At the PET-OMat-S (machine-learned potential) level, Fe incorporated on the Mo sublattice in Ta<sub>2</sub>MoPd (space group P4/mmm, #123) (substitution level 1/8) shows a substitution energy of 0.64 eV.
At the HSE level, In incorporated on the Sr sublattice in alpha-SrTa<sub>2</sub>O<sub>6</sub> (substitution level 1/4) (remark: doubtful: two programs disagree under PBEsol) shows a net μ<sub>spin</sub> per cell of 1 μB and a maximum local spin moment of 0.327 μB.
According to rVV10, ordered NbMoS<sub>1.5</sub>Se<sub>2.5</sub> (space group Cm, #8) has an E<sub>f</sub> of -0.84 eV per atom.
At the PBEsol+DMFT level, Fe incorporated on the Ni sublattice in ZrNiBi (space group F-43m, #216) (substitution level 1/8) shows a max. long-lived d moment (PM state) of 0.151 μB and a max. d-shell μ<sub>inst</sub> of 1.722 μB.